At the r²SCAN level, interstitial oxygen in amorphous gallium zinc oxide (Ga:Zn = 1:1) (at a site where it rests at charge 0 as a peroxide ion, with O bonded to Zn at 2.02 Å, Ga at 2.04 Å, Zn at 2.25 Å, and O bonded to Zn at 1.99 Å, Zn at 2.02 Å, Fermi level at the conduction band minimum, against ½O2) (remark: a learned potential made the glass; not checked against measurements, and a related check on crystals missed; one site in one model) shows a formation energy in charge state 0 of 0.77 eV and a formation energy in charge state -2 of -1.67 eV.

At the rev-vdW-DF2 level, freestanding monolayer h-BN with P substituted at the N site shows a most stable charge state for E<sub>F</sub> at midgap of 0.00 e.

According to transition-state theory on HSE06-D3(BJ)//r²SCAN+rVV10, tetrakis(tert-butoxo)hafnium adsorbed on a full inhibitor layer of trimethoxy(propyl)silane (bound by Si(nPr)(OMe)3 + H* → SiC5H13O2* + CH4O; 2.5 per nm²), less one molecule per cell, on non-crystalline HfO<sub>2</sub> with 6.7 surface OH groups per square nanometer (in-plane cell area 1.19 nm²) (remark: not checked against measurements; crowded by its periodic images; one patch of a glass that a learned potential made; with estimated vibrations) has an activation energy for molecular desorption from the Arrhenius equation at 250 °C of 1.10 eV, a log10 of the rate constant for non-dissociative desorption in s⁻¹ at 150 °C of 7.7, a log10 of the rate constant for non-dissociative desorption in s⁻¹ at 250 °C of 10.2 and a log10 of the rate constant for non-dissociative desorption in s⁻¹ at 350 °C of 11.9.

At the ωB97M-V//ωB97X-D3(BJ) level, gaseous CrOBr3 (name: tribromooxochromium) shows an energy change of the anion on relaxation from the neutral geometry of -0.43 eV.

At the optB88-vdW//rev-vdW-DF2 level, the (331) surface of cubic nickel silicide (NiSi<sub>2</sub>) [Fm-3m, no. 225] (outer planes as cut: Si/Ni/Si/Si at depths of 0.0/0.3/0.6/1.2 Å) (remark: not checked against measurements) shows a work function φ of 4.91 eV. In experiments on NiSi2 (Fm-3m), the work function is 5.03 eV.

At the RPBE//r²SCAN+rVV10 level, the reaction Si2H6(g) → SiH3* + SiH3* (dissociative adsorption) at neighbouring atoms of two dimers in one row (bare Si and bare Si) on Si(001)-(2×1):H surface, apart from the reacting sites (in-plane supercell area 2.36 nm²) (remark: not checked against measurements) shows an energy of adsorption before reaction, with negative values for bound states of 0.24 eV and an energy change on going from the separated reactants to the product of -2.09 eV.

At the rev-vdW-DF2 level, SiH<sub>4</sub>(a) → SiH<sub>3</sub>(a) + H(a) on the Rh(111) surface with a preadsorbed silicon density of 9.9 atoms/nm² (slab cell with a surface area of 1.01 nm²) (remark: not checked against measurements) shows a reaction energy for separately adsorbed reactants and products of -1.03 eV.

At the scalar-relativistic PBE0 level, a free pair of neutral vanadium and arsenic atoms (lowest electronic state found, relative to the separated-atom limit) (remark: not checked against measurements) shows a pair interaction energy at an interatomic distance of 1.2 Å of 42.15 eV, a pair interaction energy at an interatomic distance of 1.3 Å of 26.37 eV, a pair interaction energy at an interatomic distance of 1.4 Å of 16.36 eV, a pair interaction energy at an interatomic distance of 1.5 Å of 9.867 eV, a pair interaction energy at an interatomic distance of 1.6 Å of 5.291 eV and a pair interaction energy at an interatomic distance of 1.8 Å of 0.218 eV.

At the RPBE//rev-vdW-DF2 level, MoOF<sub>2</sub> adsorbed on the Mo (110) facet (remark: the same calculation in rev-vdW-DF2 missed its lab check; some starts fell apart, so it may be short-lived) shows an adsorbate binding energy (negative = attractive) of -3.09 eV and an E<sub>f</sub> (vs. Mo(s), HF(g), H<sub>2</sub>O(g), H<sub>2</sub>(g)) of -2.20 eV.

According to transition-state theory on HSE06-D3(BJ)//r²SCAN+rVV10, the reaction O-H* + HfCp(NMe2)3 → O-Hf(NMe2)3* + CpH (first ligand exchange) on silanol-terminated SiO<sub>2</sub>(101) in the α-cristobalite structure, α<sub>OH</sub> = 4.9 OH/nm² (single silanols only) (in-plane supercell area 1.63 nm²) (remark: r2SCAN+rVV10 missed its lab check on barriers; a higher saddle may lie on the way) has a log10 of the rate coefficient in s⁻¹ for crossing the barrier out of the adsorbed state at 100 °C of 2.1, a log10 of the rate coefficient in s⁻¹ for crossing the barrier out of the adsorbed state at 200 °C of 4.4, a log10 of the rate coefficient in s⁻¹ for crossing the barrier out of the adsorbed state at 300 °C of 5.9 and a log10 of the rate coefficient in s⁻¹ for crossing the barrier out of the adsorbed state at 400 °C of 7.0.

According to r²SCAN, a gallium–oxygen divacancy (V<sub>Ga</sub>–V<sub>O</sub>) in monoclinic indium gallium zinc oxide (InGaZnO<sub>4</sub>) [P2/m, no. 10] (Ga and Zn ordered in rows, charge -1, on the O site with 2 Ga at 1.88 to 2.15 Å and 2 Zn at 1.97 Å, atom: O with 1 Ga at 1.79 Å and 2 Zn at 1.88 to 2.02 Å, 2.2 Å from the defect) has a QTAIM atomic charge of O in the ground state of -1.26 e and a change in O Bader charge relative to the perfect crystal of 0.04 e.

At the optB88-vdW//rev-vdW-DF2 level, PhEt adsorbed on Ru(10-11) (PhEt: ethylbenzene) (remark: the same calculation in rev-vdW-DF2 missed its lab check) shows an adsorbate binding energy (negative = attractive) of -2.56 eV and a reaction energy of formation from gaseous CH<sub>4</sub> and gaseous H<sub>2</sub> of 4.86 eV.

At the r²SCAN + T-matrix and Boltzmann transport level, a Fe interstitial defect (Fe<sub>i</sub>) in aluminum nitride (AlN) (within the relaxation time approximation at 300 K, 1 × 10^20 defects per cm^3, each with charge +1 and 3 unpaired electrons, no scattering by free carriers) (remark: this method missed its lab check on dopants that give free carriers; the defect's scattering is probably a little low; leaves out scattering by the defect's spin or reorientation) shows a phonon frequency at 50% cumulative lattice thermal conductivity of 3.1 THz and a phonon mean free path at 50% cumulative thermal conductivity of 540 nm.

According to HISS, H interstitial near the amorphous HfO<sub>2</sub>/amorphous InGaZn<sub>4</sub>O<sub>7</sub> interface (0.7 Å from interface 2 in a-HfO<sub>2</sub>, bonded to 1 O for q = +1 and to 1 In + 1 Zn for q = -1) (remark: one site in one model; one charge is only metastable; its depth differs with its charge; the same calculation in HSE06 missed its lab check) has a Fermi level above the amorphous InGaZn<sub>4</sub>O<sub>7</sub> VBM at which charge states +1 and -1 have equal formation energy of 4.09 eV.

At the LAK on r²SCAN geometries level, an In atom (bonded to 6 O at 2.09 to 2.58 Å) in amorphous indium zinc oxide with an atomic In:Zn ratio of 1:3 (non-defective cell, melt-quench realization 1) (remark: such values missed their lab check, which had only other elements; a learned potential made the glass) shows a C_Q(¹¹⁵In) of 264 MHz.

According to ωB97X-D3(BJ), gaseous ZrH2F⁻ (triplet, anion of: fluorodihydridozirconium) (remark: a ground state's spin is unsure) has a ZPE of 0.255 eV.

According to LAK on r²SCAN geometries, an H atom (neighbours Zn at 1.85 Å (which has 3 O), In at 1.87 Å (5 O); nearest O at 2.60 and 2.68 Å; H at 2.28 Å) at an O vacancy holding two H (charge 0; as two H on metals; the missing O was bonded to 4 In and 1 Zn; nearest metals Zn at 1.7 Å, In at 2.4 Å, In at 2.6 Å, In at 2.7 Å and In at 2.7 Å) in amorphous indium zinc oxide with an atomic In:Zn ratio of 5:1 (remark: such values missed their lab check, which had only other elements; a learned potential made the glass) has a ²H quadrupole coupling constant C_Q of 0.039 MHz and an electric-field-gradient (EFG) asymmetry η of 0.60.

According to ωB97X-D3(BJ), the gas-phase reaction RhF<sub>6</sub> + HI → RhF<sub>5</sub>I + HF (remark: spin-contaminated; a ground state's spin is unsure) has a length of the newly formed Rh–I bond in the first product of 2.68 Å, a Rh-I Mayer BO (bond formed, product 1) of 0.68 and a Hirshfeld charge q(Rh) in the first product of 0.81 e.

According to rev-vdW-DF2, a bilayer van der Waals heterostructure of ZrS<sub>2</sub> on GaSe in the antiparallel AbbA CbA configuration (sites labeled bottom to top, uppercase for anions and lowercase for cations, strained to the same lattice parameter) (remark: not checked against measurements) has a potential step (top vacuum minus bottom vacuum) of -73.2 mV, an interlayer shear mode frequency in the rigid-layer approximation of 17.6 cm⁻¹ and an interlayer breathing frequency ω<sub>LB</sub> in the rigid-layer model of 33.1 cm⁻¹.

According to r²SCAN+rVV10, a Ru atom (in C5H5Ru; bonded to 5 C, and to 2 N of the surface) of the adsorbed product of the step N-H* + RuCp2 → N-Ru(C5H5)* + CpH on β-Si<sub>3</sub>N<sub>4</sub>(0001) (6.0 NH<sub>2</sub>/nm², 6.0 NH/nm²) (coverage = 0.67/nm2) (remark: the product may have lower forms) has a Ru-C bond length (min) of 2.09 Å, a d<sub>max</sub>(Ru–C) of 2.22 Å, a minimum Ru–N bond distance to the substrate of 1.94 Å, a longest Ru–N bond length to the surface of 2.50 Å and a z − z(top heavy atom of the adsorbate-free surface) of 1.3 Å.

According to r²SCAN, a Ga atom (bonded to 4 O; 3.77 Å from the defect) at an O vacancy (charge +2; the missing O was bonded to 1 In and 3 Zn; nearest metals Zn at 2.0 Å, Zn at 2.0 Å, Zn at 2.3 Å, In at 2.4 Å and In at 3.3 Å) in amorphous In-Ga-Zn oxide (In:Ga:Zn = 1:1:2) (remark: not checked against measurements; a learned potential made the glass; includes a lasting rearrangement of the glass; without the cell's charged background, about 0.2 eV higher per unit of positive charge; with the core hole its sign may differ) has an initial-state Ga 1s core-level binding energy shift relative to the Ga average in the defect-free film of 0.04 eV and an initial-state Ga 1s core-level shift (CLS) from the same atom's binding energy in the pristine structure of 0.05 eV.

According to r²SCAN, B on Si's site next to F on C's site in 4H-SiC [P63mc] (4H polytype, charge 0, on the C site with 4 Si at 1.89 Å and the Si site with 4 C at 1.89 to 1.90 Å, atom: B with 3 C at 1.64 to 1.66 Å, part of the defect) has a QTAIM atomic charge of B in the ground state of 1.82 e.

According to CCSD(T)//ωB97X-D3(BJ), gaseous SnF(OH)2 (name: fluorodihydroxotin) (remark: not checked against measurements) has an ionisation energy (vertical) of 9.57 eV, an AIE of 8.65 eV, an EA_v of 2.65 eV, an adiabatic electron affinity EA_ad of 3.39 eV and an anion VDE of 4.02 eV.

According to HSE06-D3(BJ)//r²SCAN+rVV10, the reaction Y* + 3 F* + 2 NH3(g) → Y vacancy + YF3(NH3)2(g) at a top Y atom (originally bonded to 8 F) on YF<sub>3</sub>(010) slab (1.66 nm² slab cell) (remark: not checked against measurements) has an overall reaction energy per atom removed of 3.61 eV.

At the RPBE level, a single Co adatom on one layer of pseudomorphic Co on Cu(100) (remark: the same calculation in r2SCAN+rVV10 missed its lab check on metal adatoms; the added element's arrangement is assumed) shows an energy change on adsorbing an isolated atom on the surface (negative if bound) of -4.093 eV.

According to r²SCAN+rVV10 on rescaled rev-vdW-DF2 geometries, Hf in place of one Mo atom 3.1 Å below the Si-terminated tetragonal MoSi2(112) surface (remark: the same calculation in rev-vdW-DF2 missed its lab check on pure metals) has an E<sub>sub</sub> (Hf replacing Mo, solid Hf and Mo as references) of 0.88 eV and a segregation energy relative to the equivalent site 5.0 Å below the surface (negative if this site is favored) of -0.46 eV.

At the ωB97M-V/SMD//B3LYP-D4 level, the second transition state in the aqueous oxidation of the Ge-Ge bond of Ge(GeH3)(OH)2-GeH3 (a cluster model of germanium) by HOCl (3 further explicit waters, etchant at 1 mol/L, multistep oxidation; at this point: Ge-O forms, Ge-Ge breaks and O-Cl breaks) shows a Wiberg bond order (WBO) of the germanium–germanium bond to the leaving group of 0.62, a partial charge on the central Ge from IAO population analysis of 1.02 e and a partial charge on the leaving germanium from intrinsic atomic orbital analysis of 0.36 e.

According to HSE, the C–H complex (C<sub>Si</sub>–H<sub>i</sub>) in zincblende SiGe (an ordered alloy, charge 0, spin 1/2, about C3v symmetry, nucleus: Ge with 1 H at 2.16 Å and 3 Si at 2.35 Å, with the most spin) has an atomic spin population (Voronoi partitioning) of 0.432 electrons, a s-orbital spin population in the atom's PAW sphere of 0.020 electrons, a p-projected spin magnetization within the atom's PAW sphere of 0.264 electrons and an integrated d spin density inside the atomic PAW sphere of -0.001 electrons.

According to HSE06-D3(BJ)//r²SCAN+rVV10, the reaction Zr(py)* + 4 F* → Zr vacancy + ZrF4(py)(g) (py = pyridine) at a top Zr atom (originally bonded to 6 F) on β-ZrF4(100) (1.54 nm² cell) (remark: not checked against measurements) has an energy to desorb the etch product of 3.74 eV.

At the one-shot HSE06 on r²SCAN+rVV10 orbitals and geometries level, an isolated slab with 6 metal-atom layers built from bulk P21/c HfO<sub>2</sub> in the (-111) orientation (bare, doped with 1 Ti for Hf per 44 Å² cell, dopants in the outermost cation layer) (remark: not checked against measurements) shows a ΔE<sub>sol</sub> (host + rutile TiO<sub>2</sub> → doped host + monoclinic HfO<sub>2</sub>) of 0.099 eV per Ti.

At the r²SCAN+rVV10 level, HfCp(NMe2)3 adsorbed on bare Cu2O(111) (molecular adsorbate, areal density 0.81 nm⁻²) (remark: not checked against measurements; partly dissociated, with a bond stretched by over 18%; distant slab atoms move, so it may depend on the cell's size; the surface is metastable, as it has a lower form) shows an electronic adsorption energy ΔE<sub>ads</sub>, exothermic negative of -3.34 eV.

At the r²SCAN+rVV10 level, the ligand transfer F* + TiCl4 → Cl* + TiFCl3, which hands Cl to a top Al atom (originally bonded to 5 F) on (11-20) face of alpha-AlF<sub>3</sub> (1.39 nm² slab cell) (remark: a ligand has nearly transferred in the adsorbed state) shows a ZPE correction to E<sub>a</sub> (from the adsorbed state) of 0.00 eV and a zero-point correction to the adsorption energy before reaction of 0.03 eV.